Computed values

Formula	Case	Theory	Remark	Energy change on splitting the molecule into two hydroxyl groups [eV]
interstitial H2O (molecular or as 2 OH) in amorphous InGaZnO₄ quenched at 270 K/ps	at a site beside a void where it rests at charge 0 as two hydroxyls, with O bonded to Ga at 1.99 Å, Zn at 2.02 Å, Zn at 2.03 Å, and O bonded to Ga at 2.03 Å, In at 2.26 Å, In at 2.46 Å	r²SCAN	a learned potential made the glass; not checked against measurements, and a related check on crystals missed; one site in one model	-0.84
H2O impurity (one molecule, intact or as two OH) in amorphous 2:1:3 In-Ga-Zn oxide	at a site beside a void where it rests at charge 0 as two hydroxyls, with O bonded to Zn at 2.08 Å, In at 2.20 Å, In at 2.30 Å, and O bonded to Zn at 2.00 Å, Zn at 2.01 Å, Zn at 2.31 Å	HISS	a learned potential made the glass; not checked against measurements, and a related check on crystals missed; one site in one model; includes a lasting rearrangement of the glass	-0.57